First-principles data

Q: What does PBEsol ΔSCF on r2SCAN+rVV10 geometries give for a surface Ir atom (bonded to 9 Ir, and to N of the adsorbate; 0.2 Å above the adsorbate-free surface's top heavy atom) beside intact adsorbed NF3 on clean Ir(111) (coverage 0.98 per nm²) (remark: its lab check passed, but had no case like this; at best metastable, as a reacted form is lower)?
A: The Ir 4f7/2 binding energy (referenced to the Fermi level, calibrated to one measured line) is 60.78 eV and the Ir 4f7/2 core-level shift with respect to the substrate line is -0.03 eV.